First-principles data

crystal; space group; method; remark; result
Zr₂N; P4₂/mnm, tetragonal; r²SCAN; -; "energy relative to the most stable decomposition products -34 meV per atom; DOS at EF 0.43 per eV per atom"
N₂H₈K₁₀LiZn₆RhF₂₈; P1, triclinic; r2SCAN+rVV10; -; "energy relative to the most stable decomposition products 33 meV per atom; cohesive energy (E_coh) 3.86 eV atom⁻¹"
MoHg₂O₄; P2/c, monoclinic; r2SCAN+rVV10; -; energy relative to the most stable decomposition products 10 meV per atom
Al₄Be₆Si₈C₁₁N₄; P3m1, trigonal; r2SCAN+rVV10; -; "energy relative to the most stable decomposition products 36 meV per atom; cohesive energy (E_coh) 6.09 eV atom⁻¹"
Nb₈Ca₇O₂₄; Pm, monoclinic; r²SCAN; -; "energy relative to the most stable decomposition products 46 meV per atom; DOS at EF 0.29 per eV per atom"
Pd₃LiH₄; Pbam, orthorhombic; r²SCAN; -; "energy relative to the most stable decomposition products 36 meV per atom; DOS at EF 0.16 per eV per atom"
RuTiTe; F4̄3m, cubic; r²SCAN; with spin-orbit coupling; energy relative to the most stable decomposition products 47 meV per atom
Al₃Ir₈Sc₄Si; Pm3̄m, cubic; r²SCAN; with spin-orbit coupling; energy relative to the most stable decomposition products 73 meV per atom
LuLiF₄; I4₁/amd, tetragonal; r²SCAN; -; energy relative to the most stable decomposition products 30 meV per atom
Ga₂In₇Ni₉; P6/mmm, hexagonal; r²SCAN; -; "energy relative to the most stable decomposition products 0 meV per atom; DOS at EF 0.41 per eV per atom"
LaNiGa2; C2/m; r²SCAN; -; "energy relative to the most stable decomposition products -7 meV per atom; DOS at EF 0.65 per eV per atom"
Gd3Au5O12; P-1; r²SCAN; -; energy relative to the most stable decomposition products 2 meV per atom